First-principles data

1. orthorhombic Lu3O4Cl in Cmcm, orthorhombic: r2SCAN high-frequency dielectric constant ε_∞ (r2SCAN) 3.68
2. γ-Ge3N4 in Fd-3m, cubic: r2SCAN high-frequency dielectric constant ε_∞ (r2SCAN) 6.31
3. Rb2Li14Pb3O14 in Immm: r2SCAN high-frequency dielectric constant ε_∞ (r2SCAN) 3.47
4. Ruddlesden-Popper Ba2PbO4 in I4/mmm, tetragonal: r2SCAN high-frequency dielectric constant ε_∞ (r2SCAN) 4.63
5. tetragonal LiGaSe2 in I-42d, tetragonal: r2SCAN high-frequency dielectric constant ε_∞ (r2SCAN) 5.42
6. Ag3PS4 in I-43m: r2SCAN high-frequency dielectric constant ε_∞ (r2SCAN) 6.79
7. orthorhombic K2P3 in Fmmm, orthorhombic: r2SCAN high-frequency dielectric constant ε_∞ (r2SCAN) 4.59
8. Rb2GaB5O10·4H2O in C2221: r2SCAN high-frequency dielectric constant ε_∞ (r2SCAN) 2.25
9. tetragonal Cd4BeSe5 in I-4, tetragonal: r2SCAN high-frequency dielectric constant ε_∞ (r2SCAN) 6.38
10. orthorhombic Na2GeO3 in Cmc21, orthorhombic: r2SCAN high-frequency dielectric constant ε_∞ (r2SCAN) 2.57
11. cubic Li3Ga3(BO3)4 in I-43d, cubic: r2SCAN high-frequency dielectric constant ε_∞ (r2SCAN) 2.37
12. RbAl(SeO4)2 in P-3m1: r2SCAN high-frequency dielectric constant ε_∞ (r2SCAN) 2.49
13. Ag2TeS3 in Cc: r2SCAN high-frequency dielectric constant ε_∞ (r2SCAN) 8.12
14. rhombohedral MgInF3 in R-3, rhombohedral: r2SCAN high-frequency dielectric constant ε_∞ (r2SCAN) 3.54
15. defect chalcopyrite ZnGa2Se4: r2SCAN high-frequency dielectric constant ε_∞ (r2SCAN) 6.71
16. trigonal LiBaAlF6 in P-31c, trigonal: r2SCAN high-frequency dielectric constant ε_∞ (r2SCAN) 2.02